Calculated properties

orthorhombic MgVO3 (space group Pnma); r2SCAN+U; nearest neighbours (V–O): 1.85 Å; nearest neighbours (Mg–O): 2.02 Å
monoclinic Hf2NiGa3 (space group Cm); r2SCAN (remark: metallic, and in good metals electrons carry most of the heat); bulk over shear modulus: 1.85; longitudinal sound speed: 4.76 km/s; transverse sound speed: 2.66 km/s; mean sound speed: 2.97 km/s; Debye temperature: 350 K; minimum lattice thermal conductivity: 0.88 W/(m K)
tetragonal HfZrPdAg (space group P4mm); r2SCAN; formation energy: -0.4 eV per atom
orthorhombic Cs3NaPb4 (space group Cmcm); r2SCAN; bulk modulus: 12 GPa